NiAl (Pm-3m), randomly placed Nb atoms on Al sites, 6.1 per 100 lattice sites, or 12% of the Al sites, begun with parallel moments / GGA-PBEsol / typical Nb–Nb nearest-neighbor distance: 3.60 Å / typical distance d(Nb–Al) to the closest Al atom: 2.87 Å / typical distance d(Nb–Ni) to the closest Ni atom: 2.53 Å / typical Al–Al nearest-neighbor distance: 2.84 Å / typical distance d(Al–Ni) to the closest Ni atom: 2.47 Å / typical Ni–Ni nearest-neighbor distance: 2.82 Å